First-principles data

With r²SCAN+U shifted to the HSE06 gap, we obtain for CuMn4O8 (space group C2/m) a refractive index in the long-wavelength limit of 2.29, a high-frequency dielectric constant of 5.25, an index of refraction at 589 nm of 2.43, a long-wavelength birefringence of 0.249, a refractive-index anisotropy at 589 nm of 0.264 and a direct absorption edge (α = 1 μm⁻¹) of 2.95 eV.
Calculations on YIrO4 (space group P21/c) with DFT (r2SCAN) yield an AFM–PM transition temperature T$_{N}$ of 244 K, a magnetic transition temperature (MFA) of 470 K, a Curie-Weiss temperature θ$_{CW}$ of 189 K, a bandwidth of spin-wave excitations of 265 meV, a maximum spin-wave velocity of 29 km/s and a slowest spin-wave velocity v$_{sw}$ of 14 km/s.
With DFT (r2SCAN), we obtain for cubic La-Sc-Zn-Ga compound LaScZnGa (space group F$\bar{4}$3m) an elastic tensor component C$_{11}$ of 95.7 GPa, an elastic tensor component C$_{12}$ of 49.7 GPa and an elastic tensor component C$_{44}$ of 52.7 GPa.
Calculations on Cu2C2N3H2Cl2 (space group Imma) with DFT (r2SCAN) yield a solar absorptance of an opaque sample of 87 %, a VLT (10 nm film) of 96 %, a hyperbolic spectral bandwidth Δ(ħω) of 0.00 eV and a mean imaginary dielectric constant ε₂ due to interband transitions at wavelengths of 800 to 2500 nm of 2.8.
With r²SCAN+rVV10, we obtain for C4H12N6 (space group P21/c) a minimum H–N interatomic distance of 1.03 Å, a minimum C–H interatomic distance of 1.09 Å and a minimum C–N interatomic distance of 1.44 Å.
Calculations on Pt2SbS6 (space group C2/m) with r²SCAN+rVV10 yield a minimum Pt–S interatomic distance of 2.38 Å and a minimum Sb–S interatomic distance of 2.62 Å.
With DFT (r2SCAN), we obtain for NbBaF₆ (space group C2/m) a volume of 15.2 A^3/atom.
With DFT (r2SCAN), we obtain for orthorhombic calcium lanthanum gallium silicide (CaLa$_{3}$GaSi$_{3}$) (space group Pmm2) a volume of 26.0 A^3/atom.
Calculations on monoclinic K$_{2}$Cd(SeCN)$_{4}$·2H$_{2}$O (space group C2/c) with r²SCAN+rVV10 shifted to the HSE06 gap yield a direct absorption edge (α = 1 μm⁻¹) of 4.33 eV, a theoretical absorption onset energy minus bandgap of 0.32 eV, a direct absorption edge (α = 10 μm⁻¹) of 4.49 eV, an optical absorption coefficient for vertical transitions at a wavelength of 589 nm of 0.00 per μm and a limiting efficiency of a 0.5-micrometre-thick solar cell based on the direct absorption spectrum of 0.0 %.
Calculations on hexagonal titanium tantalum boride (TiTa$_{3}$B$_{8}$) (space group P6/mmm) with DFT (r2SCAN) yield an intensity reflection coefficient at 450 nm of 56 %, an intensity reflection coefficient at 550 nm of 66 %, an intensity reflection coefficient at 633 nm of 66 % and an intensity reflection coefficient at 650 nm of 67 %.
Calculations on TiAl3-type InPd$_{3}$ with DFT (r2SCAN) yield a lightness in the CIE L*a*b* color space of 83, a CIELAB red-green coordinate a* of -1, a b* (CIELAB color) of 5 and a CIELAB chroma C* of 5.
With r²SCAN+rVV10, we obtain for tetragonal strontium ruthenium phosphide (SrRuP) (space group P4/nmm) a G of 32.9 GPa, a Young's modulus of 80.1 GPa, a Poisson coefficient of 0.22, a ρ$_{calc}$ of 5.06 g cm⁻³, a bulk modulus of 37.7 GPa and an elastic anisotropy index Aᵁ of 3.6.